Simulation summary

crystal & symmetry & case & theory & remark & defect formation energy [eV] \\
\hline
Sc$_2$Zn$_3$Si & Fmmm & V$_\text{Si}^{0}$ defect, 36-atom supercell, referenced to the pure elements & SG4 & doubtful: it includes the strain energy of another functional's geometry & 2.58 \\
WRh$_6$Sn & P4/mmm & V$_\text{Rh}^{0}$ defect (next to 8 Rh and 4 Sn), 32-atom supercell, referenced to the pure elements & PET-MAD-S 1.6 (machine-learned potential) & - & 1.61 \\
La$_9$AlSn$_2$ & P4/mmm & V$_\text{La}^{0}$ defect (site 2 of 4), 24-atom supercell, referenced to the pure elements & MS-PBEl & doubtful: it includes the strain energy of another functional's geometry & 1.34 \\
Sr3NiPtO6 & R-3c & neutral F interstitial, 44-atom cell, from the pure elements & GGA-PBEsol & - & -1.75 \\
K$_4$PtP$_2$ & R$\bar{3}$m & Pt$_\text{P}^{0}$ defect, 28-atom supercell, referenced to the pure elements & r²SCAN & - & 1.83 \\
Ba$_2$Pt$_6$SnGe & C2/m & Ge$_\text{Pt}^{0}$ defect (site 2 of 2), 30-atom supercell, referenced to the pure elements & GGA-PBEsol & - & 0.57 \\
Sc$_2$TiMnSi$_2$ & P$\bar{4}$m2 & Mn$_\text{i}^{0}$ defect, 24-atom supercell, referenced to the pure elements & MACE-MPA-0 (machine-learned potential) & - & 1.35 \\
Mg3Gd & Fm-3m & neutral Mg vacancy (next to 4 Gd and 4 Mg), 32-atom cell, Mg-rich & MS0 & not the ground state; doubtful: it includes the strain energy of another functional's geometry & 0.90 \\
In$_2$AlPAs$_2$ & P3m1 & In$_\text{As}^{0}$ defect (site 2 of 4), 48-atom supercell, referenced to the pure elements & AM05 & doubtful: it includes the strain energy of another functional's geometry & 2.57 \\
TaWMo2S8 & Pm & neutral Mo-on-S antisite (site 5 of 8), 24-atom cell, from the pure elements & r²SCAN+rVV10 & - & 4.63 \\
SrYZn$_2$Ga$_2$ & P$\bar{3}$m1 & Ga$_\text{Zn}^{0}$ defect, 24-atom supercell, referenced to the pure elements & r²SCAN+SOC & - & -0.17 \\
SrPt$_3$P & Pm & V$_\text{P}^{0}$ defect, 30-atom supercell, referenced to the pure elements & r²SCAN+rVV10 & - & 2.49 \\
Ba$_4$Bi$_2$O & P2$_1$/m & H$_\text{i}^{0}$ defect, 28-atom supercell, referenced to the pure elements & HSE & doubtful: it includes the strain energy of another functional's geometry & 0.69 \\
Hf$_8$CN$_5$ & Cm & O$_\text{i}^{0}$ defect, 28-atom supercell, referenced to the pure elements & HSE & doubtful: it includes the strain energy of another functional's geometry & -4.90 \\
La$_2$CdZnAs$_2$O$_2$ & P$\bar{4}$m2 & V$_\text{As}^{0}$ defect, 32-atom supercell, referenced to the pure elements & r²SCAN+rVV10 & doubtful & 1.94 \\
TaW3Mo2N6 & Cm & neutral Ta-on-W antisite (site 3 of 3), 36-atom cell, from the pure elements & MACE-MPA-0 (machine-learned potential) & - & -1.56 \\
Hf$_6$C$_3$N$_2$O & P$\bar{1}$ & N$_\text{C}^{0}$ defect (site 1 of 2), 36-atom supercell, referenced to the pure elements & HSE & doubtful: it includes the strain energy of another functional's geometry & -1.02 \\
Sr4Sn2Bi5 & P-1 & neutral Sn vacancy, 33-atom cell, from the pure elements & PET-OMat-S (machine-learned potential) & doubtful: it relaxed to a cell whose proportions differ from the given one's by over 8% & 0.42 \\
Cd$_2$HgSe$_3$ & Cm & Cu$_\text{i}^{0}$ defect, 30-atom supercell, referenced to the pure elements & PET-OMat-S (machine-learned potential) & - & 0.94 \\
Ti$_5$TaIr$_2$ & P$\bar{4}$m2 & V$_\text{Ti}^{0}$ defect (site 2 of 2), 32-atom supercell, referenced to the pure elements & HSE & doubtful: it includes the strain energy of another functional's geometry & 2.87 \\
CdHg$_5$Te$_6$ & P3m1 & V$_\text{Hg}^{0}$ defect (site 4 of 5), 36-atom supercell, referenced to the pure elements & r²SCAN & doubtful & 1.59 \\
InAlI$_4$ & P2$_1$/m & V$_\text{In}^{0}$ defect, 24-atom supercell, referenced to the pure elements & MACE-MPA-0 (machine-learned potential) & doubtful: it includes the strain energy of another functional's geometry & 0.86 \\
Au7CuSn8 & P-3m1 & neutral Au-on-Sn antisite (site 3 of 4), 48-atom cell, from the pure elements & DFT-LDA & doubtful: it includes the strain energy of another functional's geometry & 0.97 \\
Ag2SnBiTe4 & P2/m & neutral Sn vacancy, 32-atom cell, from the pure elements & HSE & doubtful: it includes the strain energy of another functional's geometry & 1.51 \\
PtInF6 & P-1 & neutral Pt vacancy, 32-atom cell, from the pure elements & PET-MAD-S 1.6 (machine-learned potential) & - & -0.18 \\
Nb$_8$As$_3$P$_5$ & Amm2 & V$_\text{P}^{0}$ defect (site 1 of 4), 32-atom supercell, referenced to the pure elements & DFT-LDA & doubtful: it includes the strain energy of another functional's geometry & 4.80 \\
Rb4AuBr3 & Cmmm & neutral Br vacancy (site 2 of 2), 32-atom cell, from the pure elements & r²SCAN+D3(BJ)-ATM & doubtful: it includes the strain energy of another functional's geometry & 4.51 \\
SrRu$_2$GeAs & I4mm & Sr$_\text{i}^{0}$ defect, 25-atom supercell, referenced to the pure elements & r²SCAN+SOC & doubtful: it includes the strain energy of another functional's geometry & 4.74 \\
In4NAs3 & P-4m2 & neutral In vacancy (next to 4 As), 32-atom cell, from the pure elements & GGA-PBEsol & doubtful & 2.57 \\
cubic Laves phase ScIr$_2$ & - & Ir$_\text{Sc}^{0}$ defect, 24-atom supercell, Ir-rich conditions & SevenNet-0 (machine-learned potential) & - & 1.01 \\
Ti$_5$Si$_3$N & P6$_3$/mcm & V$_\text{Ti}^{0}$ defect (17-fold site), 36-atom supercell, referenced to the pure elements & MACE-MPA-0 (machine-learned potential) & - & 3.47 \\
Ga$_2$AlP$_3$ & Cc & Al$_\text{Ga}^{0}$ defect (site 1 of 2), 48-atom supercell, referenced to the pure elements & HSE & doubtful: it includes the strain energy of another functional's geometry & -0.43 \\